Task: estimate the DFT (PBE) result for the (010) surface of monoclinic Ba₂LaNbO₆ (barium lanthanum niobium oxide) (C2/m) (12.1 Å film).
Answer: ionization energy 4.7 eV

Task: estimate the PBE+D3(BJ) result for a nanosheet of trigonal HfZr₃Se₈ (hafnium zirconium selenide) (P3̄m1) (1 layer).
Answer: ionization energy 5.5 eV

Task: estimate the PBE0@PBE result for the (010) surface of sinoite (Si₂N₂O) (11.1 Å film).
Answer: ionization energy 7.9 eV

Task: estimate the DFT (PBEsol) result for the (100) surface of tetragonal Cd₂MgSe₃ (cadmium magnesium selenide) (I4̄m2) (4.3 Å film).
Answer: ionization energy 5.9 eV

Task: estimate the DFT (PBEsol) result for the (0001) surface of beta-Si3N4 (P63/m) (4.4 Å film).
Answer: ionization energy 5.9 eV

Q: What does DFT (r2SCAN) give for the (110) surface of HfSiO4 (I41/amd) (9.4 Å film)?
A: The ionization energy is 8.2 eV.

Task: estimate the r²SCAN+rVV10 result for the (112̄0) surface of delafossite CuYO₂ (R3̄m) (3.5 Å film).
Answer: ionization energy 4.9 eV

Q: What does vdW-DF-cx give for a nanosheet of 2H-WSSe (3 layers) (remark: doubtful)?
A: The ionization energy is 3.9 eV.

Q: What does PBE0@PBE give for a sheet of alpha-TeI (P-1) (1 layer)?
A: The ionization energy is 6.2 eV.

Task: estimate the DFT (PBEsol) result for the (001) surface of monoclinic GeSiO₄ (P2₁/c) (9.4 Å film).
Answer: ionization energy 7.1 eV

Q: What does DFT (PBE) give for the (010) surface of monoclinic Ga₂Al₃P₃As₂ (Cm) (7.8 Å film)?
A: The ionization energy is 5.4 eV.

Q: What does DFT (LDA) give for a nanosheet of SnGeSe₂?
A: The ionization energy is 4.9 eV.